DFT results

Formula; Space group; Method; Remark; Enthalpy of mixing ΔH_mix from the R3m end members AlGaPAs and AlInPAs [meV atom⁻¹]
Al3InGa2P3As3; Cm; r2SCAN; doubtful: it includes the strain energy of another functional's geometry; -2.675